Calculated properties

a-InGaZnO<sub>4</sub> (low density, 5.24 g/cc), O atom (bonded to 2 In and 1 Zn at 1.97 to 2.16 Å), defect-free, quenched sample 2 by r2SCAN (remark: such values missed their lab check; a learned potential made the glass) -> ¹⁷O quadrupole coupling constant (C_Q) -5.97 MHz, electric field gradient asymmetry parameter 0.80